DFT results

film of Ag(111) on PbF2(110) (fluorite type) by r2SCAN+rVV10 with HSE06 band edges → n-type SBH 2.50 eV
zircon-type HfSiO4(110) with a rhombohedral CuRhO2(01-12) overlayer by r2SCAN+rVV10 → work of separation W_sep 1.13 J/m², minimum atom–atom distance between film and substrate 1.89 Å, interfacial dipole shift -0.68 eV